Formula	Symmetry	Functional	Calculated onset above band gap [eV]	Onset of direct absorption at 10 per μm [eV]	Direct absorption at 589 nm [per μm]	Efficiency of an ideal solar cell 0.5 μm thick by direct absorption [%]
Ba2CdZnO2Te2	P3m1	r2SCAN+rVV10 shifted to the HSE06 gap	0.07	3.33	0.00	7.6
MgFe3Cr8O16	P-4m2	r2SCAN+U shifted to the HSE06 gap	0.08	4.37	0.00	6.7
Ba3Cu2PuO9	C2/m	r2SCAN shifted to the HSE06 gap	0.00	1.93	25	24.7
monoclinic V₅KS₈	Cm	r2SCAN shifted to the HSE06 gap	0.06	1.61	32	31.3